Simulation summary

AlMnNd₃S₇ (P6₃, No. 173) was studied in DFT-r2SCAN, where its total magnetic moment μ_tot excluding 4f electrons equals 0.00 μB per formula unit.
Within DFT-r2SCAN, AuYb₂ (Pnma, No. 62) is found to have a volume-normalized absorption cross section of a small nanosphere in water (400–700 nm) of 24 μm²/μm³ and a volume-normalized absorption cross section of a small nanosphere in water (700–1350 nm) of 6.4 μm²/μm³.
Within DFT-HSE06, PuMnCd₂O₆ (R3̄, No. 148) is found to have a largest sphere-integrated Pu moment magnitude of 3.56 μB and a largest sphere-integrated Mn moment magnitude of 2.75 μB.
AlSr₃Si₃ (C2/m, No. 12) was studied in DFT-r2SCAN, where its nearest-neighbour Si–Si distance equals 2.48 Å, its shortest Al–Si distance equals 2.52 Å, its shortest Sr–Si distance equals 3.01 Å and its shortest Sr–Al distance equals 3.29 Å.
CoSeS (Pmn2₁, No. 31) was studied in DFT-HSE06, where its theoretical energy band gap equals 0.00 eV.
Within DFT-r2SCAN, PtPdCa₂ (Fm3̄m, No. 225) is found to have a bulk modulus B0 of 71 GPa.
KBN₂H₆ (P2₁, No. 4) was studied in r²SCAN with spin–orbit coupling, where its hole-band spin splitting equals 1 meV and its conduction-band spin splitting equals 0.00 meV.
Ag₃At₂Cl (Imm2, No. 44) was studied in r²SCAN+rVV10, where its enthalpy of formation equals -0.27 eV/atom.